First-principles data

| crystal | system | theory | remark | result |
|---|---|---|---|---|
| interstitial Ge near the interface of HfO2/SiO2 on Si0.75Ge0.25(001) strained to Si | 2.3 Å into the amorphous SiO2 from interface 4, the lower (001) face of Si0.75Ge0.25 against SiO2, bonded to 3 O at charge +2, bonded to 1 H + 1 O + 1 Si at charge 0 | r2SCAN | one site in one model; one charge is only metastable; the same calculation in HSE06 missed its lab check | Fermi level position above the Si0.75Ge0.25 VBM where the stable charge state changes between +2 and +1 -0.35 eV |
| Ge dangling bond (backed by three Si) with N in place of the Ge near the interface of SiO2 on relaxed Si0.75Ge0.25(001) | 0.6 Å deep in Si0.75Ge0.25, measured from interface 2 | TASK | one site in one model; one charge is only metastable; the same calculation in HSE06 missed its lab check | Fermi level position above the Si0.75Ge0.25 VBM where the stable charge state changes between 0 and -1 1.19 eV; Fermi level position above the Si0.75Ge0.25 VBM where the stable charge state changes between 0 and -2 1.14 eV; Fermi level position above the Si0.75Ge0.25 VBM where the stable charge state changes between -1 and -2 1.09 eV |
| C on Si's site with added H near the interface of pseudomorphic Si0.75Ge0.25 on Si(001) | 3.4 Å into the Si0.75Ge0.25 from interface 1 | r2SCAN | one site in one model; the same calculation in HSE06 missed its lab check | Fermi level position above the Si0.75Ge0.25 VBM where the stable charge state changes between 0 and -1 0.52 eV |